{"formula": "tetragonal Ti2TaRh3", "sg": "#123", "xc": "PBEsol", "stiffness matrix element C33 [GPa]": 297.2, "stiffness matrix element C44 [GPa]": 79.23, "νH": 0.362, "longitudinal wave speed cL in a polycrystal [km/s]": 5.406, "shear sound speed (polycrystalline) [km/s]": 2.516, "Debye temperature from elastic constants [K]": 344.3}
{"formula": "tetragonal TaIrRhZn", "sg": "#119", "xc": "HSE06", "stiffness matrix element C33 [GPa]": 372.1, "stiffness matrix element C44 [GPa]": 137.4, "νH": 0.314}